Computed values

Crystal  Symmetry  System  Theory  Result
alpha-KHF2  I4/mcm  +1.5% uniaxial strain along [100]  GW (G0W0@PBE)  computed direct gap Eg,dir 10.97 eV
Co3Cu3Sn2  R-3m  -  DFT-r2SCAN  total magnetic moment per atom 0.52 μB/atom
Cr3Li2O8Te  R-3m  +2.25% biaxial (10-10) strain at constant perpendicular cell length  mBJ  computed band gap 0.74 eV
PtPdTe2Se2  Pm  -1.2% uniaxial strain along [010]  MACE-MPA-0 (machine-learned potential)  average volume per atom 23.4 Å³/atom